{"formula": "5-fold site of α-AlF₃(011̄2)", "case": "ligand transfer F* + SiCl(CH3)3 → Cl* + SiF(CH3)3, which hands Cl to a top Al atom (originally bonded to 5 F), 1.92 nm² cell", "xc": "r2SCAN+rVV10", "remark": "the ligand ends on another atom", "Cl-Al distance in the product between the atoms that were meant to bond [Å]": 3.83}